DFT results

[SCAN+rVV10] CoIr2Ni3GeSi5 in Pmm2 (remark: doubtful: it includes the strain energy of another functional's geometry): ΔE_f = -0.4 eV atom⁻¹
[r2SCAN] MgPbSe2 in R3m, Al substituting for Mg, 1 in 7: energy of substitution = 1.6 eV
[r2SCAN] Ba2Hf3O8 in C2/m: average distance from Hf to its 6 nearest neighbors = 2.098 Å
[EAM (force field)] Ag2Cu7 in R-3: Hill-averaged shear modulus G_H = 43.81 GPa, polycrystalline Young's modulus (Hill) = 119.3 GPa, elastic constant C11 = 221.8 GPa, elastic constant C12 = 118.9 GPa, elastic constant C13 = 96.47 GPa, elastic constant C33 = 227.0 GPa
[r2SCAN] Au3Al3SeS5 in Cm: compression modulus = 84 GPa
[r2SCAN+D3(BJ)] Nb3Mo13 in Pm-3m, neutral vacancy on the molybdenum sublattice (site 1 of 4), 32-site supercell (remark: doubtful): DOS within ~0.4 eV of E_F = 0.637 states/eV per atom
[LDA] RhNiCu2 in I-4m2, (100) face, 7.3-Å-thick slab: calculated E_gap = 0.0 eV
[PBEsol] PdRhRu12 in P2/m: calculated E_gap = 0.0 eV
[r2SCAN] ScHfTi2Sb2 in I4mm: DOS within ~0.4 eV of E_F = 0.783 states/eV per atom
[HSE06] Cs2BrClF2 in I4mm, neutral vacancy on the cesium sublattice (site 1 of 2), 30-site supercell (remark: doubtful: the run may have ended in a false, metastable or unconverged electronic or spin state): calculated widest band gap in the vicinity of the Fermi level = 4.116 eV, calculated energy gap between occupied and unoccupied states = 0.000 eV, largest local spin magnetic moment μ_spin = 0.093 Bohr magnetons
[r2SCAN] SrCu2O3 in Cmmm, Ru substituting for Cu, 1 in 12 (remark: doubtful: two programs disagree under PBEsol): DOS within ~0.4 eV of E_F = 0.193 states/eV per atom, net spin magnetic moment per cell = 2.783 Bohr magnetons, largest local spin magnetic moment μ_spin = 1.829 Bohr magnetons
[BEEF-vdW] Zr2TiCo3Cu6 in Fmmm: ΔE_f = -0.1 eV atom⁻¹
[r2SCAN+D3(BJ)] CdZn2S3 in P6_3mc, aluminum on the zinc site (site 2 of 2), substitution level 1/16: energy of substitution = 1.1 eV
[r2SCAN] YSc2Al in P4mm, (110) face, 4.7-Å-thick slab: DOS within ~0.2 eV of E_F = 1.516 states/eV per atom
[r2SCAN] LaY5Bi6 in C2/m, (010) face, 6.7-Å-thick slab: γ_surf = 1.1 J/m2
[r2SCAN] BaInAs in Pnma: unit-cell parameter a = 7.944 Å, lattice constant b = 5.066 Å, c-axis lattice parameter = 9.620 Å